When a VNiGe(110) slab (Pnma) (film thickness 4.6 Å) is calculated with HSE06 hybrid DFT, the D(E) averaged from about 0.2 eV below to about 0.2 eV above E_F is 0.308 states/eV per atom.
When Sr substituting for Ba in Ba2IrCuO6 (I4/m) (1 in 6) is calculated with DFT (PBEsol) (remark: not the ground state; doubtful: two programs disagree under PBEsol), the D(E) averaged from about 0.4 eV below to about 0.4 eV above E_F is 0.552 states/eV per atom, the near-E_F spin polarization is 20.92 %, the total spin moment m_s of the cell is 7.147 μ_B and the largest local spin magnetic moment μ_spin is 1.040 μ_B.
When a neutral Co-site vacancy in FeCoSn₄ (I422) (24-atom host supercell, chemical potentials taken from the elemental phases) is calculated with MACE-MPA-0 (machine-learned potential), the E_f is 0.5 eV.
We ran r2SCAN meta-GGA on NiSb2O6 (P42/mnm) and found that its mean atomic volume is 11 Å³ per atom.
We ran rSCAN on a CaMgS₂(001) slab (Cmcm) (film thickness 8.2 Å) (remark: doubtful: it includes the strain energy of another functional's geometry) and found that its surface energy per unit area is 0.4 J m-2.
When a Hg dopant on an Au site in LiAuP₂ (C2/m) (1-in-12 replacement) is calculated with r2SCAN+SOC (remark: doubtful: it includes the strain energy of another functional's geometry), the energy of substitution is 0.7 eV.
We ran DFT-LDA on a Te dopant on a S site (next to 2 Mo and 1 Ta) in Ta₂NbMoS₈ (Pmm2) (1-in-16 replacement) and found that its D(E) averaged from about 0.4 eV below to about 0.4 eV above E_F is 0.581 states/eV per atom.
When SrPd2Ge2 (I4/mmm) is calculated with PET-OMat-S (machine-learned potential), the mean atomic volume is 21 Å³ per atom.